Simulation summary

## reaction Ni(CH2CHCH)* → Ni* + CH2CHCH* on Ni-terminated δ-Ni2Si(100) (axes b < a < c) precovered with 8.6 SiCl per nm², lateral cell area: 1.05 nm²
optB88-vdW//rev-vdW-DF2 results
remark: this method puts whole depositions too far uphill; the layer rearranges into a higher form than its reference, and a lower one may exist; the layer rearranges into a lower form than its reference; the surface itself rearranges; the layer has a lower arrangement that the search missed
reaction energy with each species adsorbed separately: 1.79 eV

## surface reaction N2H4(ads) + F(ads) → NH2NH(ads) + HF(ads) on Mo(321) bearing 10.8 preadsorbed F per nm², lateral cell area: 1.11 nm²
rev-vdW-DF2 results
remark: not checked against measurements; the layer rearranges into a higher form than its reference, and a lower one may exist
reaction energy with each species adsorbed separately: 0.38 eV

## reaction AlCl2* + CuCl* → AlCl3* + Cu* on Al/Cu-terminated θ-CuAl2(101)
RPBE//rev-vdW-DF2 results
remark: this method puts whole depositions too far uphill
reaction energy with each species adsorbed separately: -0.21 eV

## a-Ta2O5, reaction Ta-O + H2S → Ta-SH + H-O of one molecule with one Ta-O bond, avg. over 3 typical bond sites
r2SCAN on r2SCAN+rVV10 geometries results
remark: the same calculation in r2SCAN+rVV10 missed its lab check on reaction energies; a learned potential made the glass; the search is unsure in glasses with a metal; many such bonds gave no path; at some sites the attacked bond doesn't fully break
energy change on reaction, starting from the free gas and the gas-free glass (negative when favoured): 1.73 eV

## a-WO3, reaction W-O + HCl → W-Cl + H-O of one molecule with one W-O bond, avg. over 3 typical bond sites
r2SCAN on r2SCAN+rVV10 geometries results
remark: the same calculation in r2SCAN+rVV10 missed its lab check on reaction energies; a learned potential made the glass; its cells are open ones, with large voids; the search is unsure in glasses with a metal; at some sites the attacked bond doesn't fully break
energy change on reaction, starting from the free gas and the gas-free glass (negative when favoured): 0.16 eV

## amorphous GeS2, reaction Ge-S + HCl → Ge-Cl + H-S of one molecule with one Ge-S bond, at one 2.15 Å bond picked for a low transition state, with the attacked Ge bonded to 3 S, and the leaving S to 2 Ge at an angle of 105° to the bond
PBE0-D3(BJ) on r2SCAN+rVV10 geometries results
remark: the same calculation in r2SCAN+rVV10 missed its lab check on reaction energies; a learned potential made the glass; other bonds change too; the molecule splits at another bond first; includes a settling of the glass itself
energy change on reaction, starting from the free gas and the gas-free glass (negative when favoured): -1.35 eV

## reaction Ru(hfac)2(CO)2* → Ru(hfac)(CO)2* + hfac* on Ru(0001), hfac: hexafluoroacetylacetonate
rev-vdW-DF2 results
remark: this method puts whole depositions too far uphill
reaction energy with each species adsorbed separately: -1.68 eV

## AlH(CH3)2Cl* → AlH(CH3)2* + Cl* on Al/Ru-terminated RuAl(110)
RPBE//rev-vdW-DF2 results
remark: this method puts whole depositions too far uphill
reaction energy with each species adsorbed separately: -0.58 eV

## the reaction Ni(acac)2* + H* → Ni(acac)* + Hacac* on Al-terminated NiAl(100), Hacac: acetylacetone (enol), acac: acetylacetonate
optB88-vdW//rev-vdW-DF2 results
remark: this method puts whole depositions too far uphill
reaction energy with each species adsorbed separately: 0.08 eV

## diamond(001) (2×1), H-covered apart from the site, reaction BH2* → BH* + H* (decomposition of an adsorbed fragment; the group's H moves to a surface C atom that is bonded to its site) at the two atoms of one dimer (C-BH2 and bare C), lateral cell area of 1.01 nm²
rev-vdW-DF2//r2SCAN+rVV10 results
remark: not checked against measurements; other bonds change too; the surface rearranged as it relaxed
energy of reaction: 0.41 eV

## surface step SiFCH3* → CH3* + SiF* on molybdenum/silicon-terminated tetragonal MoSi2(110)
optB88-vdW//rev-vdW-DF2 results
remark: not checked against measurements
reaction energy with each species adsorbed separately: 0.41 eV

## SiHBr* ⟶ SiBr* + H* on the Si-terminated ZrSi2(021) surface (c < a < b)
r2SCAN+rVV10//rev-vdW-DF2 results
remark: not checked against measurements
reaction energy with each species adsorbed separately: -0.66 eV

## the reaction AlH(CH3)2* → AlH(CH3)* + CH3* on Al/Cu-terminated η2-CuAl(001) (axes b < c < a)
rev-vdW-DF2 results
remark: this method puts whole depositions too far uphill
reaction energy with each species adsorbed separately: -0.30 eV

## N2H4* → NH2NH* + H* on Rh(211) at a MeCp precoverage of 1.7 nm⁻², lateral cell area: 1.78 nm²
r2SCAN+rVV10//rev-vdW-DF2 results
remark: not checked against measurements; the layer has a lower arrangement that the search missed; the slab's lower magnetic state isn't used
reaction energy with each species adsorbed separately: -0.50 eV

## (100) LiF, ligand transfer F* + SiCl3(CH3) → Cl* + SiFCl2(CH3), which hands Cl to a top Li atom (originally bonded to 5 F), A = 1.18 nm² per surface cell
rev-vdW-DF2//r2SCAN+rVV10 results
remark: not checked against measurements; the product has a lower form
energy of the separated products relative to the separated reactants: 1.36 eV
reaction energy of the product desorption step: 0.77 eV

## reaction Al(CH3CH(CH2)CH3)2(MeCp)* → Al(CH3CH(CH2)CH3)(MeCp)* + CH3CH(CH2)CH3* on Al-terminated D023-ZrAl3(110)
r2SCAN+rVV10//rev-vdW-DF2 results
remark: this method puts whole depositions too far uphill
reaction energy with each species adsorbed separately: -0.54 eV